Within ωB97M-V//ωB97X-D3(BJ), the gas-phase reaction SiCl(CH3)3 + Si(NH2)(OSiH3)3 → Si(CH3)3(NH2) + SiCl(OSiH3)3 (second reactant: a molecular model of an amino group on oxide; surface modeled: silicon oxynitride) (remark: not checked against measurements) is found to have a Gibbs energy of reaction at 100 °C and 1 bar of 24.0 kJ/mol, a Gibbs energy of reaction at 200 °C and 1 bar of 23.7 kJ/mol, a Gibbs energy of reaction at 300 °C and 1 bar of 23.5 kJ/mol and a Gibbs energy of reaction at 400 °C and 1 bar of 23.3 kJ/mol.